AlCoRhZn(110) (F-43m), 6.2 Å thick film
functional: HSE12s
remark: doubtful: it includes the strain energy of another functional's geometry
E_surf: 0.30 J m-2

Ca2NiO6W(010) (P21/c), 11.0 Å thick film
functional: DFT-PBEsol
E_surf: 1.34 J m-2

Hg2Se4TeZn3(010) (R3m), 8.4 Å thick film
functional: DFT (LDA)
remark: doubtful: it includes the strain energy of another functional's geometry
E_surf: 0.34 J m-2

In2Ga2BAs5 (Cm), (010) surface, 5.9 Å film
functional: hybrid DFT (HSE06)
E_surf: 0.56 J m-2

K2Ni3Se4(010) (Fddd), 10.4 Å thick film
functional: hybrid DFT (HSE06)
remark: doubtful: it includes the strain energy of another functional's geometry
E_surf: 0.98 J m-2

N2TaY(10-10) (R-3m), 5.6 Å thick film
functional: N12
remark: doubtful: it includes the strain energy of another functional's geometry
E_surf: 2.18 J m-2

Cu2SiTe3(010) (Fdd2), 6.2 Å thick film
functional: DFT (r2SCAN)
remark: doubtful: it includes the strain energy of another functional's geometry
E_surf: 0.28 J m-2

ordered Mg0.5Zn0.5Te(100) (Pna21), 11.4 Å thick film
functional: PET-OMAD-S (machine-learned potential)
E_surf: 0.28 J m-2

Co3Cr(100) (I4/mmm), 3.5 Å thick film
functional: SevenNet-0 (machine-learned potential)
E_surf: 2.14 J m-2

In2SeS (P2/m), (100) surface, 13.9 Å film
functional: optPBE-vdW
remark: doubtful: it includes the strain energy of another functional's geometry
E_surf: 0.69 J m-2

V2FePt3 (Cmmm), (010) surface, 11.3 Å film
functional: r²SCAN+rVV10
remark: not the ground state; doubtful: it includes the strain energy of another functional's geometry
E_surf: 2.89 J m-2

CaPbZn(11-20) (P63mc), 11.8 Å thick film
functional: r²SCAN-L
remark: doubtful: it includes the strain energy of another functional's geometry
E_surf: 0.73 J m-2

As2Ni5(010) (Ibam), 11.2 Å thick film
functional: r²SCAN+rVV10
E_surf: 1.95 J m-2

C2Ga2Nb3V(11-20) (P3m1), 7.7 Å thick film
functional: DFT-PBEsol
E_surf: 2.75 J m-2

Ni3Rh2(10-11) (R-3m), 4.5 Å thick film
functional: SevenNet-l3i5 (machine-learned potential)
E_surf: 1.94 J m-2

AgAu3In5(100) (I-4m2), 9.2 Å thick film
functional: DFT (r2SCAN)
E_surf: 0.68 J m-2